DFT results

| crystal | system | functional | remark | gain in potential energy (at 20.04 fs) [eV] | gain in potential energy (at 44.04 fs) [eV] | gain in potential energy (at 74.04 fs) [eV] | gain in potential energy (at 110.04 fs) [eV] | gain in potential energy (at 158.04 fs) [eV] | gain in potential energy (at 227.04 fs) [eV] |
|---|---|---|---|---|---|---|---|---|---|
| amorphous HfO2 with 6.7 OH per nm², then modified (OH replaced by Cl: 6.7 per nm²) | recoil ejection of HfCl4 from the surface, kick along the outward normal to the group HfCl4 as a whole with ligands that it shared with its neighbours, which has 2 Hf-O and 4 Cl-Hf bonds to the surface and whose Hf lies 2.37 Å below the highest atom, 1.19 nm² cell at 0 K, one trajectory after a recoil of 11.8 eV | r2SCAN molecular dynamics | a learned potential made the glass | 1.86 | 4.30 | 6.25 | 7.70 | 9.05 | 8.44 |